First-principles data

Within DFT-r2SCAN, O vacancy with added H near the amorphous Al2O3/amorphous In3GaZn2O8 interface (5.2 Å into the amorphous Al2O3 from interface 1) (remark: one site in one model; the defect moves or rebonds away from this site; a lower state of another sort isn't counted; a lower structure may be missing; the passivant doesn't stay bonded at the defect; binding against interstitial H probably comes from the glass's unlike sites, not an attraction; includes a wider rearrangement of the stack; not checked against measurements) is found to have a binding energy of H relative to interstitial H at 5.8 Å into the amorphous Al2O3, positive for bound, EF at the a-In3GaZn2O8 midgap of 0.56 eV.